Calculated properties

crystal, space group, case, functional, remark, formation energy [eV per atom], measured
tetragonal Sc5SbTe4, I4/m, -, r2SCAN, -, -1.3, -
PdSnSe4, P21/c, -, MS-B86bl, doubtful: it includes the strain energy of another functional's geometry, -0.1, -
CsCuCdS2, Cmme, -, r2SCAN+rVV10, -, -0.9, -
rhombohedral Mg2LaCo9, R-3m, -, AM05, -, 0.0, -
trigonal Nb4W2Mo3, P-3m1, -, HSE06, doubtful: it includes the strain energy of another functional's geometry, -0.1, -
AlGa3S6, Cm, -, r2SCAN+D3(BJ), doubtful: it includes the strain energy of another functional's geometry, -1.0, -
monoclinic NbW2S5Te, Cm, -, HSE06+D3(BJ), -, -0.9, -
Bi2Sb2S3Te3, P2/m, "sheet, 1 layer", r2SCAN+D4, -, -0.2, -
tetragonal LiCu4Zn4, I4/mmm, -, SevenNet-0 (machine-learned potential), -, -0.1, -
orthorhombic trinickel aluminide (Ni3Al), Pmmn, -, r2SCAN+rVV10, -, -0.4, "Ni3Al (L1_2, Pm-3m): formation enthalpy = -36.6 kcal/mol"
monoclinic Cu2GeSeS2, Cc, -, r2SCAN+D3(BJ)-ATM, -, -0.4, -
tetragonal Y5Pd4In, P4/mmm, -, PBEsol, -, -0.8, -
tetragonal Pt3Cu4, I4/mmm, -, optB88-vdW, doubtful: it includes the strain energy of another functional's geometry, -0.1, -
monoclinic MgAgInS3, Cm, -, PET-OMat-S (machine-learned potential), -, -0.8, -
triclinic PdGaF6, P-1, -, r2SCAN, -, -2.1, -
monoclinic Hf3Ti2S5Se5, Cm, -, rVV10, -, -1.4, -